First-principles data

Q: What does OFR2 give for MoV5 (space group P-3m1, no. 164) (under biaxial strain of -1.2% in the (0001) plane)?
A: The mean atomic volume is 13.4 Å³ per atom.